Computed values

K2CdSiO4 (I-4) | PBEsol, harmonic | lowest non-acoustic phonon frequency at Γ using the PBEsol functional (negative values denote imaginary modes) 61 cm^-1 | GGA-PBEsol frequency of the top Gamma-point phonon excluding the LO shift 856 cm^-1 | lowest phonon frequency at cell-doubling q-points (PBEsol, negative if imaginary) -57 cm^-1 | most negative imaginary-mode wavenumber calculated with the PBEsol functional (0 if none) -57 cm^-1 | upper edge of the PBEsol phonon spectrum 928 cm^-1
CsCe<sub>2</sub>N<sub>3</sub> (P-3m1, no. 164) | PBEsol, harmonic | lowest non-acoustic phonon frequency at Γ using the PBEsol functional (negative values denote imaginary modes) 32 cm^-1 | GGA-PBEsol frequency of the top Gamma-point phonon excluding the LO shift 465 cm^-1 | lowest phonon frequency at cell-doubling q-points (PBEsol, negative if imaginary) 22 cm^-1 | most negative imaginary-mode wavenumber calculated with the PBEsol functional (0 if none) 0 cm^-1 | upper edge of the PBEsol phonon spectrum 526 cm^-1 | PBEsol mean phonon frequency ⟨ω⟩ 220 cm^-1